Simulation summary

PBE predicts that In2Te5 in I4/m has a calculated band gap of 1.05 eV.
GLLB-SC predicts that LiAlO2 in R-3m has a calculated band gap of 7.36 eV.
As measured, unstrained SiC (2H, P63mc) has a band gap of 3.3 eV (298 K, indirect, approximate). HSE06@PBE predicts that 2H-SiC in P63mc (+1.5% biaxial strain in the (10-10) plane, other dimensions held) has a calculated band gap of 3.13 eV.
TASK predicts that InGaSe₂ in I4/mcm has a calculated band gap of 0.20 eV.
r2SCAN gives GeTiO₄ in Cmmm a calculated band gap of 1.73 eV.
PBE predicts that TiNbO₄ in I4̄m2 (under +1.12% shear between [100] and [001]) has a calculated band gap of 0.00 eV.
LDA predicts that Sr₃ZrHfTiO₉ in Amm2 (+1.5% (100) biaxial strain) has a calculated band gap of 2.50 eV.
HSE06@PBE predicts that Ga₄Al₂P₅As in Cm ((001) biaxial strain, ε∥ = +2%, ε⊥ = 0) has a calculated band gap of 1.97 eV.
r²SCAN+D3(BJ)-ATM+SOC gives HgZnTe₂ in R3m a calculated band gap of 0.18 eV.
PBEsol gives Ti₄C₃ in R3m a calculated band gap of 0.00 eV.
PBE predicts that IrPtSi₂ in Pmc2₁ (fixed IrNiSi₂ cell) has a calculated band gap of 0.00 eV.
rSCAN predicts that RuWMo2 in Fm-3m has a calculated band gap of 0.00 eV.